| compound | space group | case | theory | remark | result |
|---|---|---|---|---|---|
| Pt_2 adsorbed on the (2×2) O(hcp)/Ru(0001) surface at 0.25 ML O coverage | - | unreacted adsorbed state | r2SCAN+rVV10 | this method missed its lab check; rests on an intact structure that is metastable against reacting with the surface; the slab's magnetism may be an artefact | energy of the heaped or upright form less the flat-lying form 2.48 eV |
| Ag | No. 225 | atomic chlorine adsorbed on the (111) surface, Cl adsorbed at the close-packed B step (triangular microfacet) of unreconstructed stepped (332) with 13.2 Å wide terraces, coordinated to 2 edge Ag, one adsorbate every 8.6 Å along the step | PBEsol | converged only to about 0.04 eV | change in the work function from the clean surface's 0.51 eV |